DFT results

Task: estimate the r2SCAN+rVV10 result for orthorhombic Sr₄ON₂ (Cmc2₁).
Answer: formation energy per atom -1.33 eV/atom